Computed values

r2SCAN+rVV10 run on wurtzite AlN co-doped with Be (4.17% of cation sites) and Si (4.17% of cation sites), fully relaxed, single Al44Be2Si2N48 SQS finished: mean Born effective charge of N, ⊥ c = -2.52 e, Z*33(N), mean, with axis 3 along c = -2.68 e
r2SCAN+rVV10 run on wurtzite-structure Al0.75Sc0.25N with 6.25% cation-site occupancy by zirconium and 2.08% charge-compensating metal-site vacancies, (0001) layer biaxially strained by +3%, one Al32Sc12Zr3N48 quasirandom cell, no configurational averaging finished: mean Born effective charge of N, ⊥ c = -2.76 e, Z*33(N), mean, with axis 3 along c = -3.10 e
r2SCAN+rVV10 run on wurtzite Ga0.75Sc0.25N with B on 4.17% of the cation sites, stress-free, one quasi-random Ga34Sc12B2N48 cell finished: mean Born effective charge of N, ⊥ c = -2.76 e, Z*33(N), mean, with axis 3 along c = -2.91 e
r2SCAN+rVV10 run on La-doped wurtzite Al0.67Sc0.33N with La on 16.7% of cation sites, (0001) layer biaxially strained by +3%, one Al24Sc16La8N48 quasirandom cell, no configurational averaging finished: mean Born effective charge of N, ⊥ c = -3.00 e, Z*33(N), mean, with axis 3 along c = -3.18 e